crystal & system & method & remark & (+2/+1) charge transition level above the VBM of 4H-SiC [eV] & ε(+2/+1) relative to the conduction band minimum of 4H-SiC, measured downward [eV] & (+2/+1) charge transition level above the VBM of amorphous SiO$_2$ [eV] & trap depth below the conduction band of amorphous SiO$_2$, +2/+1 transition [eV] \\
\hline
a C vacancy near the interface of SiO2 on 4H-SiC(11-20) & 3.8 Å into the 4H-SiC from interface 2, at a site bonded to 4 Si & HSE06 & one site in one model; a metastable level; a nearby site is lower; a lower state of another sort isn't counted; this method missed its lab check & 1.45 & 1.69 & 3.57 & 3.90 \\